Computed values

Q: What does PBE give for Cd<sub>3</sub>Mg<sub>3</sub>S<sub>8</sub>Zn<sub>2</sub> in C2/m?
A: The volume per atom is 19 Å³ per atom.

Q: What does PBE give for AuNiSn<sub>8</sub> in C222 (uniaxially strained by -2.25% along [010])?
A: The calculated VBM–CBM gap is 0.0 eV.

Q: What does PBEsol give for ordered Zr<sub>0.75</sub>Ti<sub>0.25</sub>Se<sub>2</sub> in Pmm2 (remark: doubtful: it includes the strain energy of another functional's geometry)?
A: The enthalpy of formation is -1.0 eV/atom.

Task: estimate the PBE result for AsSiTa in P4/nmm.
Answer: calculated VBM–CBM gap 0.0 eV

Task: estimate the PBEsol result for monoclinic copper germanium sulfide (-1% isotropic strain within the (001) plane).
Answer: E<sub>strain</sub> 2.097 meV atom⁻¹ and ⟨σ<sub>∥</sub>⟩ (tension positive) -1.733 GPa

Task: estimate the r²SCAN+rVV10 result for Sn2Pt2S7Se in Cm (-1.5% uniaxial strain along [100]).
Answer: hole effective mass (harmonic mean over directions) 0.883 m₀

Task: estimate the PET-OMAD-S (machine-learned potential) result for GaSnY in P-62m.
Answer: enthalpy of formation -0.6 eV/atom

Task: estimate the PBE result for ordered MnP<sub>0.5</sub>As<sub>0.5</sub> in Pmc2<sub>1</sub> (-1.5% isotropic strain within the (001) plane).
Answer: distance from As to its farthest first-shell neighbor 2.428 angstrom and (001) out-of-plane strain 1.067 %

Task: estimate the rigid-ion Morse (force field) result for MgO<sub>6</sub>Si<sub>2</sub>Zn in Cm (+1.5% isotropic strain within the (100) plane).
Answer: volume per atom 10 Å³ per atom

Q: What does PBEsol give for AuIn4 in C2/m (+2% biaxial strain in the (100) plane, other dimensions held)?
A: The near-Fermi-level density of states (DOS, window half-width ≈ 0.2 eV) is 0.414 states/eV per atom and the ⟨σ<sub>∥</sub>⟩ (tension positive) is 2.136 GPa.

Task: estimate the LDA result for zinc-blende germanium carbide.
Answer: G<sub>Hill</sub> 168.8 GPa, VRH Young's modulus 394.1 GPa, relative energy E<sub>rel</sub> (reference: P3m1 structure) -2.06 meV atom⁻¹, VRH Poisson's ratio 0.167 and empirically predicted hardness H<sub>V</sub> 25.49 GPa

Task: estimate the optB88-vdW result for CaGa<sub>2</sub>H<sub>2</sub> in P-3m1 (in the unit cell of BaGa<sub>2</sub>H<sub>2</sub>).
Answer: near-Fermi-level density of states (DOS, window half-width ≈ 0.2 eV) 0.063 states/eV per atom

Q: What does HSE06@PBE give for SnO2 in I4/m?
A: The calculated VBM–CBM gap is 3.2 eV.
In the lab, SnO2 (rutile, P42/mnm) shows a band gap of 3.5 eV.

Task: estimate the PET-OMat-S (machine-learned potential) result for silver phosphate (Ag<sub>3</sub>PO<sub>4</sub>) in C2/c (+1% isotropic strain within the (010) plane).
Answer: E<sub>strain</sub> 0.631 meV atom⁻¹ and ⟨σ<sub>∥</sub>⟩ (tension positive) 0.680 GPa

Q: What does PW91+U give for CuO<sub>4</sub>Rh<sub>2</sub> in Fd-3m?
A: The net magnetic moment μ is 0.1 μ_B/atom.

Task: estimate the r2SCAN result for cubic perovskite barium ruthenate.
Answer: spin polarisation of the electronic states near the Fermi level -54.23 %

Q: What does PBEsol give for a sheet of NbW2S6 (-1% biaxial strain in its plane)?
A: The calculated VBM–CBM gap is 0.0 eV.

Task: estimate the SevenNet-l3i5 (machine-learned potential) result for AlO<sub>6</sub>Sc<sub>3</sub> in R32.
Answer: enthalpy of formation -3.4 eV/atom

Task: estimate the PBE result for Ba<sub>4</sub>GaO<sub>8</sub>Ta in C2/m.
Answer: volume per atom 16 Å³ per atom

Task: estimate the r2SCAN result for Cl<sub>2</sub>Li<sub>5</sub>PS<sub>4</sub> in Amm2 (uniaxially strained by -0.75% along [010]).
Answer: electron effective mass m* 1.17 m₀

Task: estimate the HSE06 result for zinc-blende cadmium telluride in F-43m.
Answer: calculated smallest direct gap 1.363 eV
Measurements on it find a band gap of 1.43 eV (zincblende, 298 K).

Q: What does PBE give for Hg<sub>6</sub>S<sub>5</sub>Te in P3m1?
A: The calculated VBM–CBM gap is 0.0 eV.

Q: What does PET-MAD-S 1.6 (machine-learned potential) give for As<sub>2</sub>HgPt in R3m (remark: without LO-TO splitting)?
A: The highest-frequency Γ mode without LO–TO splitting is 217 cm⁻¹.

Task: estimate the GW (G0W0@PBEsol) result for hafnium germanate (HfGeO<sub>4</sub>) in Cmmm.
Answer: calculated VBM–CBM gap 3.4 eV